compound & functional & remark & 0 K thermochemical threshold energy [eV] \\
\hline
gas-phase dissociative electron attachment e⁻ + TeMe(NHMe) → TeMe + NHMe⁻ & CCSD(T)//ωB97X-D3(BJ) & not checked against measurements & 1.53 \\
electron-attachment-induced fragmentation of vapor-phase PbOCl into PbCl⁻ and neutral O & r²SCAN-D4//ωB97X-D3(BJ) & not checked against measurements & 1.53 \\
gas-phase dissociative ionization e⁻ + AlH(NHMe) → Al(NHMe) + H⁺ + 2 e⁻ & r²SCAN-D4//ωB97X-D3(BJ) & not checked against measurements & 15.63 \\
the gas-phase dissociative ionization e⁻ + Mo(CO)2(NH3) → Mo(CO)2 + NH3⁺ + 2 e⁻ & ωB97M-V//ωB97X-D3(BJ) & not checked against measurements; a ground state's spin is unsure & 11.34 \\
the gas-phase ion-pair formation e⁻ + FeCpH(CO)2 → FeH(CO)2⁺ + Cp⁻ + e⁻ & r²SCAN-D4//ωB97X-D3(BJ) & not checked against measurements; a ground state's spin is unsure; a structure keeps a stray imaginary mode & 10.47 \\
gas-phase dissociative electron attachment e⁻ + ScCl2(OiPr) → ScCl2 + OiPr⁻ & r²SCAN-D4//ωB97X-D3(BJ) & not checked against measurements & 3.41 \\
the gas-phase ion-pair formation e⁻ + SiHF2I → SiHF2⁺ + I⁻ + e⁻ & r²SCAN-D4//ωB97X-D3(BJ) & not checked against measurements & 8.81 \\
gas-phase dissociative electron attachment e⁻ + BH2(SiMe3) → BH(SiMe3) + H⁻ & B2GP-PLYP-D3(BJ)//ωB97X-D3(BJ) & not checked against measurements & 3.69 \\
gas-phase ion-pair dissociation e⁻ + AlH$_3$(PH$_3$) → AlH$_2$(PH$_3$)⁺ + H⁻ + e⁻ & B2GP-PLYP-D3(BJ)//ωB97X-D3(BJ) & not checked against measurements & 8.83 \\
dissociative electron attachment to gas-phase HfCl$_2$(OH) yielding Cl⁻ and HfCl(OH) & CCSD(T)//ωB97X-D3(BJ) & not checked against measurements; the spin-orbit correction may lower a closed shell slightly too much & 1.47 \\
gas-phase dissociative ionization e⁻ + VCl3(NHMe) → VCl2(NHMe) + Cl⁺ + 2 e⁻ & B2GP-PLYP-D3(BJ)//ωB97X-D3(BJ) & not checked against measurements; spin-contaminated & 15.88 \\
gas-phase ion-pair formation e⁻ + ScCl2(OEt) → ScCl(OEt)⁺ + Cl⁻ + e⁻ & CCSD(T)//ωB97X-D3(BJ) & not checked against measurements & 8.08 \\
gas-phase dissociative ionization e⁻ + SnMe3(NCO) → SnMe3⁺ + NCO + 2 e⁻ & B2GP-PLYP-D3(BJ)//ωB97X-D3(BJ) & not checked against measurements & 10.62 \\
gas-phase dissociative ionization e⁻ + SiEt(NMe2)2 → Si(NMe2)2 + C2H5⁺ + 2 e⁻ & ωB97M-V//ωB97X-D3(BJ) & not checked against measurements & 9.47 \\
gas-phase dissociative electron attachment e⁻ + MoO(OEt) → Mo(OEt)⁻ + O & B2GP-PLYP-D3(BJ)//ωB97X-D3(BJ) & not checked against measurements & 6.34 \\
reaction Ir(OH)$_3$(g) + e⁻ → Ir(OH)$_2$⁻(g) + OH(g) & CCSD(T)//ωB97X-D3(BJ) & not checked against measurements & 1.25 \\